Computed values

## H interstitial near the interface between h-BN and monolayer WSe2, 0.5 Å into monolayer WSe2 from interface 2, bonded to 1 N in charge state +1 and to 1 B in charge state -1
HISS results
remark: one site in one model; shallow levels aren't counted; includes a wider rearrangement of the stack
lowest-energy charge state when the Fermi level lies at the monolayer WSe2 valence-band edge: 1 e
ground-state defect charge q with ε_F at the monolayer WSe2 conduction-band minimum: -1 e